Simulation summary

* monoclinic Al12As9SbP2 (space group Pm, #6), neutral vacancy on the arsenic sublattice (site 1 of 6), 24-atom supercell: LAK (remark: doubtful) total magnetic moment per cell 1 μ_B
* monoclinic InGaAl2O6 (space group Cm, #8), zinc-on-aluminum substitution (site 2 of 2), sublattice concentration 1/6: DFT (r2SCAN) total magnetic moment per cell 1 μ_B, max. atomic spin moment m_s 0.178 μ_B
* cubic Ge3N4 (germanium(IV) nitride) (space group I-43d, #220), neutral interstitial fluorine, 28-atom supercell: DFT-PBEsol total magnetic moment per cell 1 μ_B, max. atomic spin moment m_s 0.090 μ_B
* monoclinic CdZn3O4 (space group Pm, #6), copper-on-cadmium substitution, sublattice concentration 1/4: DFT (LDA) total magnetic moment per cell 1.073 μ_B, max. atomic spin moment m_s 0.559 μ_B
* rhombohedral MnSe (manganese(II) selenide) (space group R-3m, #166), neutral manganese-on-selenium antisite, 28-atom supercell: DFT (LDA) total magnetic moment per cell 3 μ_B, max. atomic spin moment m_s 4.166 μ_B
* hexagonal Ge3Si3N8 (space group P-6, #174), carbon-on-nitrogen substitution (next to 1 Ge and 2 Si), sublattice concentration 1/24: DFT (r2SCAN) total magnetic moment per cell 1 μ_B, max. atomic spin moment m_s 0.428 μ_B
* BiSb3Te6, neutral tellurium-on-antimony antisite (site 1 of 3) in a sheet, 20-atom supercell: AM05 (remark: doubtful) total magnetic moment per cell 0.280 μ_B, max. atomic spin moment m_s 0.106 μ_B
* enargite-type copper(I) tetrathiophosphate, neutral interstitial hydrogen, 32-atom supercell: DFT (r2SCAN) (remark: doubtful: the moment doesn't fit the electron count, so bands are partly filled on this k-mesh) total magnetic moment per cell 0.852 μ_B, max. atomic spin moment m_s 0.137 μ_B